| Formula | System | Method | Remark | Result |
|---|---|---|---|---|
| F_O at the 180° (11-20) DW in R3c-LiNbO3 | Y-wall geometry, charge state +1, defect at (0.25, 0.625, 0.875) in the paraelectric parent's rhombohedral setting, one defect per 82 Å² of wall area | r²SCAN+rVV10 | not checked against measurements; uncorrected for its images' field, which can attract the wall | energy barrier for the domain wall to step through the defect in the easier direction 0.099 eV; Ea for the wall step through the defect, harder direction 0.236 eV; overall energy barrier for the domain wall to pass the defect, easier direction 0.267 eV; highest overall energy barrier for domain-wall motion past the defect in the harder direction 0.286 eV |
| one Ru atom on free-standing monolayer 1H-MoSe2 with a vacancy of one Mo and all its six Se neighbours | - | r²SCAN+rVV10 | this method missed its lab check; includes a lasting relaxation of the sheet; the empty opening is metastable | saddle-point energy for permeation relative to the free atom -6.04 eV; energy relative to bulk Ru at the transition state for passing through 0.63 eV; energy relative to an adatom on the pristine sheet at the transition state for passing through -3.57 eV |